1. Ga5P3Se3 in Pm, As substituting for Se (2-fold site), 1 in 9: PBEsol energy of substitution 1.41 eV
2. Zr2Pt2GaBi in I-42d, tetragonal: r²SCAN unit-cell parameter a 6.359 Å, c 12.67 Å
3. Ba2SrS3 in P-3m1, (10-10) surface, 15.2 Å film: PBEsol EA 2.30 eV
4. TiCoNiCu in P4mm, tetragonal: AM05 (remark: doubtful: it includes the strain energy of another functional's geometry) formation enthalpy -0.25 eV per atom
5. InMnBr3 in Pnma: vdW-DF2 computed width of the largest electronic gap close to EF 1.297 eV, computed HOMO-LUMO gap 1.297 eV
6. BeAs2 in P21/c, neutral As interstitial, 48-atom cell: r2SCAN+rVV10 total magnetic moment per cell 1 μ_B, maximum atom-resolved spin moment 0.268 μ_B
7. ScCu4P2 in R-3m, rhombohedral, (11-20) facet, t_film = 7.8 Å: PBEsol density of states within about 0.2 eV of the Fermi energy 0.255 states/eV per atom
8. Pt2PdIn4 in R-3m, rhombohedral, (10-11) facet, t_film = 7.2 Å: HISS computed band gap Eg 0.00 eV
9. Mg2La3Pt2AuIn in Amm2, orthorhombic: HSE06 density of states within about 0.2 eV of the Fermi energy 0.571 states/eV per atom
10. SrCa3Zn2 in P4mm, tetragonal, neutral missing Ca atom (VCa) (13-fold site), 24-atom supercell, referenced to the pure elements: SG4 defect formation enthalpy ΔHf 1.59 eV
11. In3BN4 in P-43m, neutral H interstitial, 64-atom cell: r²SCAN maximum atomic displacement in the host lattice 0.821 Å
12. ZnCdTe2 in P3m1, trigonal, Cl substituting for Te (ClTe) (site 5 of 6), 1-in-18 replacement: r²SCAN computed width of the largest electronic gap close to EF 1.006 eV, computed HOMO-LUMO gap 0.000 eV
13. NbNi4 in Imma, orthorhombic, (001) facet, t_film = 6.1 Å: r²SCAN surface energy per unit area 2.49 J m⁻²
14. MoMnF5 in C2/c, monoclinic: r²SCAN maximum atom-resolved spin moment 4.590 μ_B
15. Al4NP2As in Cm, monoclinic, neutral N antisite on the As site (NAs), 32-atom supercell, referenced to the pure elements: LDA (remark: doubtful: it includes the strain energy of another functional's geometry) defect formation enthalpy ΔHf -0.75 eV
16. TiAlIr2Co8 in P-4m2, tetragonal: r²SCAN (remark: doubtful) density of states within about 0.4 eV of the Fermi energy 0.929 states/eV per atom, spin polarization around the Fermi energy -53.65 %, maximum atom-resolved spin moment 1.847 μ_B, mixing energy relative to TiIrCo4 and AlIrCo4 in the F-43m structure -0.769 meV atom⁻¹
17. pyrochlore La2Ir2O7, S substituting for O (SO) (next to 4 La), 1-in-28 replacement: r²SCAN energy of substitution 6.90 eV
18. InAlSe2 in R3m, rhombohedral: r²SCAN wavenumber of the lowest-lying optical phonon at the Brillouin zone centre (negative if imaginary) 21.96 cm^-1
19. Ti2VCN2 in I4/mmm, tetragonal, (001) facet, t_film = 12.7 Å: PBEsol electron work function 3.10 eV
20. RuPtO4 in I41md, tetragonal, neutral missing Ru atom (VRu), simulation box of 24 atoms: HSE06 density of states within about 0.4 eV of the Fermi energy 0.197 states/eV per atom
21. Ti2VIr3 in P4/mmm, tetragonal: PET-OMAD-S (machine-learned potential) bulk modulus 244 GPa
22. Ga4PAs3 in P3m1, trigonal, neutral missing As atom (VAs) (site 2 of 6), 48-atom supercell, referenced to the pure elements: HSE06 (remark: doubtful: it includes the strain energy of another functional's geometry) defect formation enthalpy ΔHf 3.85 eV
23. La2WN4 in Fddd, (001) surface, 13.1 Å film: HSE06 EA 3.41 eV
24. CaIr4Si2 in P42/mnm, (001) surface, 7.6 Å film: r²SCAN computed band gap Eg 0.00 eV